Calculated properties

[vdW-DF-cx] AgC2SbTi4 in P-6m2: density of states within about 0.2 eV of the Fermi level = 0.621 states/eV per atom
[LDA] Cu3Si in Pmm2: density of states within about 0.2 eV of the Fermi level = 0.258 states/eV per atom, mean Fermi velocity = 9.101 10⁵ m/s
[GGA-PBEsol] Al3Fe2Ru in P4/mmm: density of states within about 0.2 eV of the Fermi level = 0.936 states/eV per atom, spin polarisation near the Fermi level = -50.18 %, shear modulus (Hill average) = 110.0 GPa, Young's modulus (Hill average) = 276.9 GPa, elastic constant C11 = 287.3 GPa, elastic constant C12 = 119.3 GPa
[HSEsol] Co4IrNb in F-43m: density of states within about 0.2 eV of the Fermi level = 0.508 states/eV per atom, spin polarisation near the Fermi level = -85.75 %, largest spin moment on one atom = 2.149 μB
[r2SCAN+rVV10] Mo2IrRh in I4/mmm: density of states within about 0.2 eV of the Fermi level = 0.477 states/eV per atom, mean Fermi velocity = 7.520 10⁵ m/s
[r2SCAN+SOC] Bi2LaPd in P4/nmm: density of states within about 0.2 eV of the Fermi level = 0.600 states/eV per atom
[LDA] ILaO4P2 in P4/mmm: density of states within about 0.2 eV of the Fermi level = 0.208 states/eV per atom
[HSE12] GeMnRhRu in F-43m: density of states within about 0.2 eV of the Fermi level = 0.268 states/eV per atom, spin polarisation near the Fermi level = 50.12 %, shear modulus (Hill average) = 111.8 GPa, Young's modulus (Hill average) = 286.3 GPa, elastic constant C11 = 356.9 GPa, elastic constant C12 = 148.2 GPa
[HSE06] A15 Nb3Si, (001) in-plane biaxial strain of +1%: density of states within about 0.2 eV of the Fermi level = 1.052 states/eV per atom
[WC] CuSn in R-3m: density of states within about 0.2 eV of the Fermi level = 0.367 states/eV per atom, mean Fermi velocity = 12.29 10⁵ m/s
[GGA-PBEsol] Ti in P6/mmm, under uniaxial strain of -1.5% in the [0001] direction: density of states within about 0.2 eV of the Fermi level = 0.987 states/eV per atom, mean Fermi velocity = 2.226 10⁵ m/s, energy relative to the unstrained cell = 2.878 meV/atom, uniaxial stress, positive in tension = -3.710 GPa
[HISS] Hf2MnPd in Fm-3m: density of states within about 0.2 eV of the Fermi level = 0.911 states/eV per atom, mean Fermi velocity = 2.737 10⁵ m/s, shear modulus (Hill average) = 81.02 GPa, Young's modulus (Hill average) = 207.3 GPa, elastic constant C11 = 263.2 GPa, elastic constant C12 = 103.4 GPa
[LAK] TaWCr2 in Fm-3m: density of states within about 0.2 eV of the Fermi level = 0.566 states/eV per atom, mean Fermi velocity = 5.026 10⁵ m/s
[r²SCAN] Sr2NbO4 in I4/mmm, at 10 GPa: density of states within about 0.2 eV of the Fermi level = 0.378 states/eV per atom
[GGA-PBEsol] AuInY in P-62m, fixed YPdIn cell (remark: doubtful): density of states within about 0.2 eV of the Fermi level = 0.323 states/eV per atom
[LDA] InLaSnSr in F-43m: density of states within about 0.2 eV of the Fermi level = 0.715 states/eV per atom, mean Fermi velocity = 5.396 10⁵ m/s
[r2SCAN+rVV10] Ni2Te in Cmcm: density of states within about 0.2 eV of the Fermi level = 1.060 states/eV per atom
[HSE06] Cu2Ni in P-3m1, under uniaxial strain of +0.75% in the [11-20] direction: density of states within about 0.2 eV of the Fermi level = 0.389 states/eV per atom, mean Fermi velocity = 7.141 10⁵ m/s, energy relative to the unstrained cell = -0.103 meV/atom, uniaxial stress, positive in tension = 0.833 GPa
[vdW-DF3-opt2] AuGaHf4 in I422: density of states within about 0.2 eV of the Fermi level = 1.157 states/eV per atom
[r2SCAN+D4] SiZn2 in Fm-3m, (001) in-plane biaxial strain of -2%: density of states within about 0.2 eV of the Fermi level = 0.189 states/eV per atom, mean Fermi velocity = 9.994 10⁵ m/s, energy relative to the unstrained cell = 3.392 meV/atom, mean in-plane stress, positive in tension = -2.216 GPa
[r2SCAN+SOC] Ge3Te4 in R-3m, fixed Sn3Te4 cell: density of states within about 0.2 eV of the Fermi level = 0.548 states/eV per atom
[WC] Sc2CH2 in P-3m1, (0001) in-plane biaxial strain of -0.5%: density of states within about 0.2 eV of the Fermi level = 0.142 states/eV per atom, energy relative to the unstrained cell = 0.661 meV/atom, mean in-plane stress, positive in tension = -1.507 GPa
[HSE06] RuTi3 in Immm, (001) in-plane biaxial strain of -2%: density of states within about 0.2 eV of the Fermi level = 0.738 states/eV per atom, mean Fermi velocity = 3.205 10⁵ m/s, energy relative to the unstrained cell = 13.89 meV/atom, mean in-plane stress, positive in tension = -7.147 GPa
[GGA-PBEsol] ordered Co2Ga0.5Al0.5Sn in Pmmm: density of states within about 0.2 eV of the Fermi level = 0.409 states/eV per atom, spin polarisation near the Fermi level = 11.60 %, largest spin moment on one atom = 0.669 μB
[r2SCAN+SOC] Y2BiO2 in I4/mmm, +4.5% uniaxial strain along [100], other dimensions held: density of states within about 0.2 eV of the Fermi level = 0.137 states/eV per atom, uniaxial stress, positive in tension = 5.383 GPa
[GGA-PBEsol] Co8N in Fm-3m: density of states within about 0.2 eV of the Fermi level = 1.116 states/eV per atom, spin polarisation near the Fermi level = -54.15 %, largest spin moment on one atom = 1.914 μB
[HSE06] LuP2Ti2Zr in I4mm, (001) in-plane biaxial strain of +0.75%: density of states within about 0.2 eV of the Fermi level = 0.502 states/eV per atom, energy relative to the unstrained cell = 1.860 meV/atom, mean in-plane stress, positive in tension = 2.139 GPa
[GGA-PBEsol] YAu2Si2 in I4/mmm, on the lattice of YFe2Si2: density of states within about 0.2 eV of the Fermi level = 0.212 states/eV per atom
[r²SCAN] Ta2CO in P4/mmm: density of states within about 0.2 eV of the Fermi level = 0.451 states/eV per atom, mean Fermi velocity = 6.513 10⁵ m/s
[HISS] ordered W0.5Mo0.5N in Amm2: density of states within about 0.2 eV of the Fermi level = 0.436 states/eV per atom
[AM05+SOC] Bi2O2Te in I4/mmm, +3% uniaxial strain along [001], other dimensions held: density of states within about 0.2 eV of the Fermi level = 0.113 states/eV per atom
[OFR2] Ag3Mg3Zn2 in P-62m: density of states within about 0.2 eV of the Fermi level = 0.314 states/eV per atom